r2SCAN+rVV10 gives Au 5-atom cluster supported on TiN(111) with a complete F layer occupying the next layer of N sites (lowest-energy 3D or upright configuration) (remark: the heaped form may be barely stable, or a saddle; an idealized termination) a shortest intracluster Au–Au distance of 2.57 Å, a closest contact with a surface F atom of 2.72 Å, a Bader net charge on the supported cluster (positive = electron-deficient) of -0.07 e, a Σm_Hirshfeld over the cluster atoms (spin only) of 0.7 Bohr magnetons and an E_adh (vs. isolated cluster at its as-adsorbed geometry, positive if bound) of 0.57 eV.

r2SCAN + T-matrix and Boltzmann transport predicts that As on Zn's site in zinc-blende ZnSe (space group F-43m) (charge +1, no free-carrier scattering, 1e20 defects/cm³) (remark: this method missed its lab check on dopants that give free carriers) has a mean rate of pure mass-difference scattering of phonons by defects at 0.5 THz of 0.00039 ns⁻¹, a mean rate of pure mass-difference scattering of phonons by defects at 1 THz of 0.0094 ns⁻¹, a mean rate of pure mass-difference scattering of phonons by defects at 1.5 THz of 0.11 ns⁻¹, a mean rate of pure mass-difference scattering of phonons by defects at 2 THz of 0.86 ns⁻¹ and a mean rate of pure mass-difference scattering of phonons by defects at 3 THz of 1.0 ns⁻¹.

ωB97M-V/SMD//B3LYP-D4 with 12 explicit outer waters predicts that the one-electron reduction of the dication [Cu(CH5N)(H2O)5]²⁺ in water, yielding the monocation [Cu(CH5N)(H2O)3]⁺ plus 2 free H2O (ligand, in any protonation state: methylamine) (remark: the method's mean absolute error on like measurements is 0.19 V) has a standard half-cell reduction potential versus SHE of 0.18 V.

r2SCAN+rVV10 predicts that the ligand transfer F* + AlCl(CH3)2 → Cl* + AlF(CH3)2, which hands Cl to a top In atom (originally bonded to 3 O and 3 F) on F-covered bixbyite In2O3(111) with 3.4 F atoms per nm² (surface area of 1.78 nm² per cell) (remark: the saddle may be that of another motion) has a zero-point contribution to the energy of the transition state above the separated reactants of 0.01 eV.

DD-PBE0 on HSE06 geometries gives Ga on Al's site next to Li on Al's site in wurtzite AlN (space group P63mc) (charge 0, spin 1, about Cs symmetry, nucleus: Al with 4 N at 1.87 to 1.92 Å, 1.92 Å from the atom with the most spin) (remark: the isotropic part lacks core polarization) a ²⁷Al Fermi contact coupling A_iso of -11.8 MHz and an axial part b of the aluminum-27 hyperfine interaction (A∥ = A_iso + 2b) of 0.63 MHz.

r2SCAN ΔSCF on r2SCAN+rVV10 geometries gives a Mo atom (in a molecule with no bond to the surface; bonded to 4 N) of intact adsorbed Mo(NtBu)2(NMe2)2 on (101) face of alpha-cristobalite SiO2 with 2.4 O-bound trimethylsilyl groups and 2.4 OH groups per square nanometre (areal coverage of 0.61 per square nanometer) (remark: not checked against measurements; one of several forms of this termination; less sure for a transition metal in a compound) a core-level Mo 3d5/2 binding-energy shift (relative to Mo bonded to 4 N in gaseous Mo(NtBu)2(NMe2)2) of -0.63 eV, an initial-state part of the Mo 3d5/2 shift (relative to Mo bonded to 4 N in gaseous Mo(NtBu)2(NMe2)2) of -0.04 eV and a final-state (screening) part of the Mo 3d5/2 shift (relative to Mo bonded to 4 N in gaseous Mo(NtBu)2(NMe2)2) of -0.59 eV.

PBEsol on HSE06 geometries gives substitutional Ni on the Ti site (NiTi) in rutile (TiO2) (charge -2, spin 1, about D2h symmetry, nucleus: Ni with 6 O at 2.04 to 2.05 Å, part of the defect and with the most spin) (remark: not checked against measurements) a nuclear quadrupole coupling constant e²qQ/h of ⁶¹Ni of 6.30 MHz.

DFT (PBEsol) gives the polar Pca2₁ phase of HfO2 with 12.5 cat.% Sc and compensating vacancies on 3.12% of O sites (in-plane lattice fixed to the polar phase's (001) plane at +2% biaxial strain, most stable orientation of this phase, one Hf28Sc4O62 special quasirandom structure) (remark: not checked against measurements) a ΔE relative to the polar Pca2_1 film of -11.1 meV per formula unit.

CCSD(T)//ωB97X-D3(BJ) predicts that the gas-phase dissociative electron attachment e⁻ + P(NMe2)3 → P(NMe2)2⁻ + NMe2 (remark: not checked against measurements) has a thermochemical threshold Eth(0 K) of 2.37 eV.

r2SCAN meta-GGA gives a Ga atom (bonded to 4 O; 3.03 Å from the defect) at an O vacancy holding two H (charge +2; as one H on metal and a hydroxyl; the missing O was bonded to 1 Ga and 3 Zn; nearest metals Zn at 1.7 Å, Zn at 2.0 Å, Zn at 2.9 Å, Ga at 3.0 Å and Zn at 3.1 Å) in amorphous Ga-Zn oxide (Ga:Zn = 1:2) (remark: not checked against measurements; a learned potential made the glass; includes a lasting rearrangement of the glass; without the cell's charged background, about 0.2 eV higher per unit of positive charge; with the core hole its sign may differ) an initial-state ΔBE(Ga 1s) vs. the Ga mean in the defect-free film of 0.33 eV and an initial-state contribution to the Ga 1s binding energy shift, referenced to the same atom with no defect present of -0.12 eV.

r2SCAN meta-GGA gives Zn migration by the vacancy mechanism in TiSi2 (space group Cmcm) (on Si's site, paired with a vacancy of Si, axes a < c < b) a net atomic charge of Zn from Bader analysis, lowest-energy state of -0.15 e, a magnetic moment of Zn in the lowest-energy state of 0 Bohr magnetons, a relaxation volume Ω_rel of the lowest-energy state of -2.1 Å3, a shortest Zn-Si distance in the lowest-energy state of 2.50 Å and a shortest Zn-Ti distance in the lowest-energy state of 2.71 Å.

HSE06-D3(BJ)//r2SCAN+rVV10 gives the etch step (*Si)2(*SiI)SiI + HF(g) → (*Si)2(*SiI)SiF + HI(g) (HF replacing I) on dimerized Si(100)-(2×1) with one terminal Si-I bond per dimer atom (simulation cell of 1.18 nm²) (remark: r2SCAN+rVV10 missed its lab check on barriers; includes the strain of a crowded layer) an activation energy from the adsorbed state of 1.41 eV, an ETS (relative to separated reactants) of 1.20 eV and a reverse barrier height measured from the adsorbed product state of 1.57 eV.

PBE0-D3(BJ)//ωB97X-D3(BJ) predicts that the gas-phase proton-transfer reaction ZrF3I + HI → ZrF2I2 + HF (remark: the same calculation in ωB97M-V missed its lab check on transition metals' reaction enthalpies) has a reaction enthalpy ΔHr (298 K) of 30.6 kJ mol⁻¹.

transition-state theory with Eckart tunneling on PBE0-D3(BJ)//ωB97X-D3(BJ) gives the gas-phase ligand exchange SiBr4 + SiH2I2 → SiBr3I + SiH2BrI (remark: not checked against measurements) a log10(k∞/cm³ molecule⁻¹ s⁻¹) at 100 °C of -37.1, a log10(k∞/cm³ molecule⁻¹ s⁻¹) at 200 °C of -32.5, a log10(k∞/cm³ molecule⁻¹ s⁻¹) at 300 °C of -29.5 and a log10(k∞/cm³ molecule⁻¹ s⁻¹) at 400 °C of -27.3.

optB86b-vdW on r2SCAN geometries gives an Y interstitial defect (Y_i) in Ta5N6 (space group P63/mcm) (remark: not checked against measurements) a dissolution energy of Y, referenced to bulk Y of -0.35 eV.

RPBE on rescaled rev-vdW-DF2 geometries gives Sn in place of one Ti atom in the top plane of the Ti(0001) surface (remark: the same calculation in rev-vdW-DF2 missed its lab check on pure metals; magnetic, but relaxed without spin; reference state: magnetic, but relaxed without spin) a ΔE_seg (this site minus the equivalent site at 4.5 Å depth) of -1.24 eV.